Simulation summary

- AlInZn₃S₆ in R3, #146: r2SCAN+D4 (remark: doubtful: it includes the strain energy of another functional's geometry) E_form -1.0 eV/atom
- La₂Cu₂GeGa in P-6m2, #187: PET-OMat-S (machine-learned potential) E_form -0.5 eV/atom
- FeMnCo₂Sc₂Ge₄ in C222, #21: r²SCAN (remark: not the ground state) E_form -0.4 eV/atom
- HgCd₂S₃ in P6₃mc, #186: HSE E_form -0.6 eV/atom